Crystal; System; Theory; Remark; Core-level Zn 2p3/2 binding energy (from the vacuum level of the adsorbate-free surface, calibrated to one measured line) [eV]
pristine wurtzite ZnO(10-10); "surface Zn atom (bonded to 3 O, and to I of the adsorbate; 0.1 Å below the adsorbate-free surface's top heavy atom; one of 2 alike) beside reacted SiH2I2 (split into H2ISi (on O and Zn) and I (on Zn)), at a coverage of 0.75/nm²"; PBEsol ΔSCF on r2SCAN+rVV10 geometries; "its lab check passed, but had no case like this; its calibration, in a metal, may not carry over; other products may be lower"; 1026.75